When Ga2Al2SiO8 (001) in C2/m (14.9 Å film) is calculated with r²SCAN+D4, the calculated lowest direct bandgap is 2.430 eV.
When Mo2AsP (100) in Pmn21 (9.9 Å film) is calculated with LDA, the E_vac − EF is 4.48 eV.
When Zr4CP4 (100) in I4/mmm (4.6 Å film) is calculated with HSE06+D3(BJ), the calculated lowest direct bandgap is 1.161 eV.
We ran LDA on NbW2Mo3S6Se6 in P-62m (remark: doubtful: it includes the strain energy of another functional's geometry) and found that its energy relative to the composition-weighted average of WMoS2Se2 and NbMoS2Se2 in their P-6m2 forms is -9.232 meV per atom.
We ran PBEsol on a substitutional Te impurity at the Br site (TeBr) in Cs2PdBr4 in P4/mmm (1 in 16) and found that its substitution energy E_sub is 2.24 eV.
When EuInCdSb2 in P3m1 is calculated with MACE-MPA-0 (machine-learned potential), the volume is 31.7 Å³ per atom.
When TaNbC2 (11-20) in R-3m (6.3 Å film) is calculated with r2SCAN, the average nearest-neighbor distance is 2.111 angstrom, the distance between the top and bottom atomic planes of the slab is 4.704 angstrom and the shortest nearest-neighbor distance is 2.059 angstrom.
When a substitutional Bi impurity at the Se site (BiSe) (site 2 of 2) in γ-GaSe in R3m (1 in 14) is calculated with PBE+D3(BJ), the substitution energy E_sub is 2.04 eV.